BEEF-vdW on rescaled rev-vdW-DF2 geometries predicts that Pd in place of one W atom 4.4 Å below the W(110) surface (remark: the same calculation in rev-vdW-DF2 missed its lab check on pure metals) has a substitution energy (Pd taken from solid Pd, W returned to solid W) of 1.34 eV.

RPBE//rev-vdW-DF2 gives BH3 on acac-precovered Ru(10-15) (1.8 acac/nm²) (1.69 nm² cell, acac: acetylacetonate) (remark: the same calculation in rev-vdW-DF2 missed its lab check on clean surfaces; the clean surface's cell may differ in width) a change in adsorption energy from the clean surface (positive if weaker) of -0.07 eV.

PBE0-D3(BJ) on r2SCAN+rVV10 geometries gives the reaction Ge-Se + HF → Ge-F + H-Se of one molecule with one Ge-Se bond in amorphous GeSe (at one 2.4 Å bond picked as typical, with the attacked Ge bonded to 4 Se, and the leaving Se to 2 Ge at an angle of 98° to the bond) (remark: not checked against measurements; a learned potential made the glass) an energy of the molecule beside the bond before it reacts (relative to the free gas and the empty glass) of -0.22 eV.

PBE0-D3(BJ)/SMD//B3LYP-D4 predicts that aqueous-phase HCl attack cleaving the W–N linkage of the WO2(OH)-NHWO2OH cluster representing an oxidized tungsten nitride surface (microsolvated by 3 additional H2O, c(preassociated etchant) = 1 mol/L, entering ligand first adds to the metal center) (remark: this method missed its lab check; the metal has fewer neighbors than in many solids, so may react far more easily than its film; the metal may hold too few waters; ωB97M-V's barriers on metals are below measured ones; forms with a further bridge, which can be much lower, were left out) has a Gibbs energy barrier at 25 °C (largest rise from the reactants or any minimum reached first) of 22.3 kJ/mol and a log10 of the Eyring rate per bond in s⁻¹ (25 °C, 1 mol/L of preassociated etchant) of 8.9.

binary-encounter-Bethe (BEB) theory on G0W0 levels//ωB97X-D3(BJ) gives gaseous PI2 (name: phosphorus diiodide) (remark: not checked against measurements) a total electron-impact ionization cross section at 70 eV of 14.8 Å², a total electron-impact ionization cross section at 100 eV of 13.4 Å², a total electron-impact ionization cross section at 200 eV of 9.56 Å², a total electron-impact ionization cross section at 500 eV of 5.18 Å² and a total electron-impact ionization cross section at 1000 eV of 3.03 Å².

HSE06-D3(BJ) on r2SCAN+rVV10 geometries gives single Si atom on free-standing 1L h-BN with a 21.8° 5–7 tilt grain boundary and B–B bonds (after relaxation the defect differs on its two sides, one called upper) (remark: r2SCAN+rVV10 missed the one such barrier measured; bonds of the sheet break open; partly strain, at r2SCAN+rVV10's lattice constant) an energy relative to the free atom (at the transition state for passing through) of 0.85 eV and an energy relative to an adatom on the pristine sheet (at the transition state for passing through) of 1.63 eV.

r2SCAN ΔSCF on r2SCAN+rVV10 geometries gives a surface Mo atom (bonded to 10 Mo, and to 2 O of the adsorbate; 0.2 Å above the adsorbate-free surface's top heavy atom) beside intact adsorbed 2,2,6,6-tetramethyl-3,5-heptanedione (enol) on bare Mo(110) (coverage 0.65 per nm²) (remark: its lab check passed, but had no case like this) a core-level Mo 3d5/2 binding energy (from the Fermi level, calibrated to one measured line) of 228.07 eV, a core-level Mo 3d5/2 binding-energy shift (relative to the substrate's own line) of 0.17 eV, an initial-state part of the Mo 3d5/2 shift (relative to the substrate's own line) of 0.34 eV and a final-state (screening) part of the Mo 3d5/2 shift (relative to the substrate's own line) of -0.17 eV.

optB88-vdW on rev-vdW-DF2 geometries predicts that an ordered monolayer of the amine C4H11N (R-NH2 → RNH2*, R = butyl) on pristine Pd(111) (molecules packed at 4.36 per nm², 2 to a cell) (remark: not checked against measurements; r2SCAN+rVV10's magnetism here may be an artefact) has a reaction energy per molecule (from the uncoated surface and the gas, negative if favourable) of -1.28 eV.

harmonic transition-state theory on optB88-vdW//rev-vdW-DF2 predicts that the reaction Al(CH3)2Cl* → Al(CH3)2* + Cl* on Al-terminated θ-CuAl2(001) precovered with 2.2 Me-amd per nm² (1.83 nm² cell, Me-amd: N,N'-dimethylacetamidinate) (remark: the same calculation in rev-vdW-DF2 missed its lab check on clean surfaces' barriers; the layer has a lower arrangement that the search missed; counts from the reactant's rearranged layer; the top may be too high, as its layer is in a higher form than the reactant's; may be too fast, as any rise to the separated fragments isn't counted) has a log10 of the reaction probability per collision from the gas (300 °C, if the layer doesn't block it) of 0.0.

hybrid DFT (HSE06) predicts that a Pd substitutional on Ti in antiferrodistortive STO (q = -2, S = 1, ~Ci) (remark: some of the distortion may be the host's own) has a net spin on all the O atoms of 0.47 electrons, a net spin on all the Pd atoms of 1.39 electrons, a net spin on all the Sr atoms of -0.01 electrons and a net spin on all the Ti atoms of 0.16 electrons.

HSE06 on r2SCAN+rVV10 geometries predicts that the noncentrosymmetric orthorhombic Pca2₁ polymorph of Hf0.5Zr0.5O2 ((101) thin film, +2% epitaxial strain, one Hf16Zr16O64 SQS supercell, lowest unconstrained path found for ferroelectric switching of 32 f.u.) (remark: not checked against measurements; its saddle is one of uniform reversal) has a switching barrier of 41.0 meV per formula unit.

transition-state theory on RPBE//r2SCAN+rVV10 predicts that the reaction NH3(g) → NH2* + H* (dissociative adsorption; NH2 goes to the Ga atom and H to the N atom) at two bonded surface atoms (bare Ga and bare N) on clean GaN(10-10), with one Mg atom in the nearest like top site that isn't bonded to the site (1.32 nm² cell) (remark: r2SCAN+rVV10 missed its lab check on barriers) has a log10 of the rate of crossing the barrier in s⁻¹ (from the gas at 1 Torr, per free site, 1100 °C) of 3.1.

r2SCAN+rVV10 gives one H atom on a suspended h-BN monolayer with a V_B whose 3 rim atoms are O-substituted (as landed) (remark: within the noise) a harmonic wavenumber of the guest with the sheet held still (highest mode) of 150 cm-1, a harmonic wavenumber of the guest with the sheet held still (2nd highest mode, negative if imaginary) of -79 cm-1 and a harmonic wavenumber of the guest with the sheet held still (3rd highest mode, negative if imaginary) of -152 cm-1.

transition-state theory with Eckart tunneling on ωB97M-V//ωB97X-D3(BJ) gives the gas-phase proton-transfer reaction RuCl4 + N2H4 → Ru(NH2NH)Cl3 + HCl (remark: this method missed its lab check on rates; in ωB97M-V at 300 °C it's limited by collisions, so only an upper bound; a ground state's spin is unsure; needs a change of spin, so may be far slower; overstated, as the saddle lies below the reactants) a log10 of the reaction probability per collision (100 °C, triplet path, high-pressure limit) of 0.0, a log10 of the reaction probability per collision (200 °C, triplet path, high-pressure limit) of 0.0, a log10 of the reaction probability per collision (300 °C, triplet path, high-pressure limit) of -0.1 and a log10 of the reaction probability per collision (400 °C, triplet path, high-pressure limit) of -0.3.

RPBE//r2SCAN+rVV10 gives the etch reaction AlF3(s) + 2 CF3COOH(g) → AlF(CF3COO)2(g) + 2 HF(g) of AlF3 bulk [R-3c] (remark: only r2SCAN+rVV10 has a lab check's verdict) an overall reaction energy per atom removed of 2.04 eV.

hybrid DFT (HSE06) gives the In–N complex (In_Hf–N_O) in monoclinic hafnia [#14] (charge +1, spin 1/2, on the O site with 3 Hf at a mean 2.08 Å, about C1 symmetry, nucleus: Hf with 7 O at 2.05 to 2.27 Å, 3.08 Å from the atom with the most spin) (remark: the isotropic part lacks core polarization) a principal ¹⁷⁷Hf hyperfine value (smallest in size) of 14.9 MHz, a principal ¹⁷⁷Hf hyperfine value (middle in size) of 15.0 MHz and a principal ¹⁷⁷Hf hyperfine value (largest in size) of 19.4 MHz.

HSE06+D3(BJ)//r2SCAN+rVV10 predicts that Zn_6 on unpassivated Ge(100) p(2×2) (buckled-dimer reconstruction) (unreacted adsorbed state) (remark: the same calculation in r2SCAN+rVV10 missed its lab check; may include a change of the surface itself; an atom lies within the surface) has an energy of the heaped or upright form less the flat-lying form of 0.72 eV.

DFT (r2SCAN) predicts that an O atom (bonded to 1 Ga and 2 Zn; 3.50 Å from the defect) at an O vacancy (charge 0; the missing O was bonded to 2 Ga and 1 Zn; nearest metals Ga at 1.5 Å, Ga at 1.6 Å, Zn at 1.9 Å, Ga at 3.5 Å and Zn at 3.5 Å) in amorphous multicomponent oxide with In, Ga and Zn cations in a mole ratio of 1:3:2 (remark: such values missed their lab check; a learned potential made the glass) has a quadrupole coupling C_Q of ¹⁷O of 4.22 MHz and a field-gradient asymmetry η of 0.85.

r2SCAN+rVV10 predicts that a surface Zn atom (bonded to 3 O, and to O of the adsorbate; 1.2 Å below the adsorbate-free surface's top heavy atom) beside the adsorbed product of the step O-SnCl3* + H2O → O-SnCl2(OH)* + HCl (earlier: SnCl4 binds at O-H and loses Cl as HCl) on hydroxyl-covered wurtzite-type ZnO(0001) bearing 5.6 bridge-bonded OH groups per square nanometer (adsorbed at an areal density of 0.92/nm²) (remark: the slab has an unscreened polarization field; the product may have lower forms) has a shortest bond length Zn-O of 1.97 Å, a longest bond length Zn-O of 2.01 Å and a bond length Zn-O (to the adsorbate) of 2.01 Å.

r2SCAN on HSE06 geometries gives a Ba substitutional on Zr in monoclinic zirconium dioxide (charge -1, spin 1/2, about C1 symmetry, nucleus: Zr with 7 O at 2.02 to 2.35 Å, 2.14 Å from the atom with the most spin) (remark: this charge is never the stable one) a quadrupole coupling eQVzz/h of ⁹¹Zr of -25.8 MHz and a net spin on the atom (in its Voronoi cell) of 0.003 electrons.

DFT (r2SCAN) gives La_Ta substitutional defect in amorphous Ta4N (arithmetic mean over sites) (remark: a learned potential made the glass) a Bader charge of La of 0.65 e, a Bader volume of La of 19.9 Å³, a magnetic moment of La of 0 μB and a distance from La to its nearest atom of 2.45 Å.

DFT (r2SCAN) predicts that a Te substitutional on As in cubic aluminum arsenide (minimum-energy configuration at every charge state) (remark: not checked against measurements) has a relaxation volume (charge +1, Fermi level at the valence band top) of 11.6 Å³, a relaxation volume (charge +1, Fermi level at the conduction band bottom) of 8.5 Å³, a slope of the formation energy with tensile biaxial strain in the (001) plane (charge +1, Fermi level at the valence band top) of -58 meV/% and a slope of the formation energy with tensile strain under uniaxial stress along [110] (charge +1, Fermi level at the valence band top) of -28 meV/%.

r2SCAN+rVV10 gives Hf0.25Zr0.75O2 in the tetragonal P42/nmc phase with 6.25% silicon substitution on the cation sublattice (fully relaxed, single Zr23Hf7Si2O64 SQS) (remark: the tetragonal cell is distorted, and is tetragonal only on average) a mean Born effective charge of Si of 3.88 e, a mean Born effective charge of Zr of 5.37 e, a mean Born effective charge of Hf of 5.31 e and a mean Born effective charge of O of -2.63 e.

HSE06 on r2SCAN+rVV10 geometries predicts that HfS2 (P-3m1) with N on 2.08% of the S sites (6.2×10²⁰ cm⁻³) (bulk layered crystal, periodic array of neutral dopants, at the undoped r2SCAN+rVV10 lattice, no spin-orbit coupling) (remark: this method missed its lab check) has an optical effective mass (undoped host with as many holes in rigid bands) of 0.806 m_e and a unscreened plasma energy (undoped host with as many holes in rigid bands) of 1.03 eV.

DFT (r2SCAN) gives an O atom (bonded to 2 Ga and 1 Zn; 2.54 Å from the defect) at interstitial H (charge -1; as a hydroxyl; nearest metals Ga at 2.3 Å, Zn at 2.4 Å, Ga at 2.5 Å, Ga at 2.5 Å and Zn at 2.7 Å) in amorphous Ga-Zn oxide (Ga:Zn = 2:1) (remark: not checked against measurements; a learned potential made the glass; metals trap two of the electrons; includes a lasting rearrangement of the glass; without the cell's charged background, about 0.2 eV higher per unit of positive charge; with the core hole its sign may differ) an initial-state O 1s binding-energy shift (relative to its element's mean in the defect-free film) of -0.44 eV and an initial-state O 1s binding-energy shift (relative to the same atom without the defect) of -0.03 eV.

DFT (r2SCAN) gives tin atom replacing aluminum at the Σ3 [1-10](111) symmetric tilt grain boundary in RhAl of CsCl type (segregation site: most open Al, boundary area per solute atom = 0.61 nm²) (remark: not checked against measurements) a segregation energy from a substitutional site in bulk RhAl (negative if bound) of -0.78 eV.

BEEF-vdW on rev-vdW-DF2 geometries gives an ordered monolayer of the phosphonic acid C11H23O3P (R-PO(OH)2 → RPO3H* + ½ H2, R = undec-10-enyl) on pristine Au(111) (molecules packed at 3.43 per nm², 1 to a cell) (remark: this kind of calculation missed its lab check; such changes were mostly too negative; without the herringbone reconstruction) a change in work function on coating of -0.42 eV.

LAK on r2SCAN geometries gives InSb (F-43m) with Sn on 1.56% of the In sites (2.3×10²⁰ cm⁻³) (periodic array of neutral dopants, at the undoped r2SCAN+rVV10 lattice, no spin-orbit coupling) (remark: the same calculation in HSE06 missed its lab check; the sampled k-points may miss some valleys) a rise of the absorption edge (undoped host with as many electrons in jellium) of 0.806 eV, an optical effective mass (undoped host with as many electrons in jellium) of 0.165 m_e and a unscreened plasma energy (undoped host with as many electrons in jellium) of 1.37 eV.

DD-PBE0 on HSE06 geometries predicts that the Mg–vacancy complex (Mg_B–v_B) in c-boron nitride (charge -1, spin 1/2, about C1 symmetry, nucleus: N with 3 B at 1.51 to 1.53 Å, with the most spin) (remark: the ground state is unsure) has an isotropic ¹⁴N hyperfine coupling a of 43.1 MHz, an axial ¹⁴N hyperfine coupling b (A∥ = a + 2b) of 31.8 MHz, a quadrupole coupling eQVzz/h of ¹⁴N of 2.11 MHz and a net spin on the atom (in its Voronoi cell) of 0.593 electrons.

DFT (r2SCAN) gives a Bi substitutional on Ta in AlCTa2 [#194] (remark: not checked against measurements) a solution energy (against bulk Bi and bulk Ta) of 5.24 eV.

DFT (r2SCAN) gives an interstitial Ga atom in low-density a-SiO2 (charge state 0, averaged over the lowest-energy site in each cell) (remark: the glass is a bond-switching model) a Bader charge of Ga of 0.12 e and a net spin moment of 1 μB.

r2SCAN+rVV10 predicts that the etch step *Ga + *OH + HBr(g) → *Ga-Br + H2O(g) (HBr turning OH into H2O) on hydroxylated β-Ga2O3(010), with 5.8 terminal OH and 5.8 bridging OH per nm² (1.37 nm² cell) (remark: the saddle covers only a later part of the step) has a Ga-Br distance at the transition state (a bond that the reaction forms) of 3.20 Å, a O-H distance at the transition state (a bond that the reaction forms) of 0.98 Å, a Br-H distance at the transition state (a bond that the reaction breaks) of 2.70 Å and a O-Ga distance at the transition state (a bond that the reaction breaks) of 2.05 Å.